First-principles data

r2SCAN run on ordered Mg0.75Zn0.25O (Pm-3m, No. 221), biaxially strained by -2% in the (001) plane finished: strain energy = 9.107 meV per atom, average in-plane stress (tensile positive) = -7.665 GPa
PET-MAD-S 1.6 (machine-learned potential) run on theta-TaN (P-6m2, No. 187), +4.5% strain along the [0001] axis, no transverse cell relaxation finished: strain energy = 42.66 meV per atom, σ (uniaxial, tension positive) = 26.33 GPa
GFN1-xTB (tight binding) run on alpha-W, biaxially strained by -1% in the (111) plane finished: strain energy = 6.273 meV per atom, average in-plane stress (tensile positive) = -6.046 GPa
EAM (force field) run on bcc Na, +6.75% shear, axes [110] and [001] finished: strain energy = 3.172 meV per atom, shearing stress = 0.386 GPa
rigid-ion Morse (force field) run on rock-salt CaO, +1.6% strain along the [111] axis, no transverse cell relaxation finished: strain energy = 1.940 meV per atom, σ (uniaxial, tension positive) = 2.838 GPa
PET-OMAD-S+D3(BJ) (machine-learned potential) run on ordered Cd0.5Zn0.5S (P-4m2, No. 115), biaxially strained by -2.4% in the (001) plane finished: strain energy = 5.164 meV per atom, average in-plane stress (tensile positive) = -1.664 GPa
rigid-ion Morse (force field) run on Ruddlesden-Popper SnBa2O4, ε_[001] = +1.6%, uniaxial finished: strain energy = 1.950 meV per atom, σ (uniaxial, tension positive) = 2.341 GPa
PET-OMat-S (machine-learned potential) run on antifluorite Na2Se, biaxially strained by -1% in the (110) plane finished: strain energy = 0.704 meV per atom, average in-plane stress (tensile positive) = -0.432 GPa
PET-OMAD-S (machine-learned potential) run on ordered In0.5Al0.5Sb (P-4m2, No. 115), biaxially strained by -0.75% in the (001) plane finished: strain energy = 0.699 meV per atom, average in-plane stress (tensile positive) = -0.465 GPa
EDIP (force field) run on wurtzite SiC, +2.25% shear, axes [0001] and [11-20] finished: strain energy = 2.326 meV per atom, shearing stress = 3.179 GPa
PET-OMAD-S (machine-learned potential) run on ordered Sc0.5In0.5N (P-4m2, No. 115), +2% equibiaxial strain in (001), other strain components zero finished: strain energy = 10.46 meV per atom, average in-plane stress (tensile positive) = 5.441 GPa
r2SCAN run on CaC2-type BaO2, biaxially strained by +2.4% in the (001) plane finished: strain energy = 9.436 meV per atom, average in-plane stress (tensile positive) = 3.863 GPa
PBEsol run on BaAlSiH (P3m1), -2.4% uniaxial strain along [0001], other dimensions held finished: strain energy = 2.524 meV per atom, σ (uniaxial, tension positive) = -1.597 GPa
PET-OMat-S (machine-learned potential) run on B32 AlLi, +2% strain along the [110] axis, no transverse cell relaxation finished: strain energy = 2.040 meV per atom, σ (uniaxial, tension positive) = 1.996 GPa
r2SCAN run on B1 NaCl, +1.5% equibiaxial strain in (001), other strain components zero finished: strain energy = 1.198 meV per atom, average in-plane stress (tensile positive) = 1.005 GPa
PBEsol+D3 run on rock-salt KF, biaxially strained by -1% in the (001) plane finished: strain energy = 1.387 meV per atom, average in-plane stress (tensile positive) = -0.880 GPa